Computed values

clean NiSi(010) (Pnma setting, b the shortest axis), surface Ni atom (bonded to H and 5 Si, and to Si of the adsorbate; 0.2 Å above the adsorbate-free surface's top heavy atom) beside intact adsorbed trisilylamine, 0.89 nm⁻² coverage by PBEsol ΔSCF on r2SCAN+rVV10 geometries (remark: its lab check passed, but had no case like this; the thin slab distorts; the surface is metastable, as it has a lower form; partly dissociated, with a bond stretched by over 18%; at best metastable, as a reacted form is lower) -> nickel 2p3/2 core-electron binding energy shift (ΔCEBE) from the same level in the substrate -0.51 eV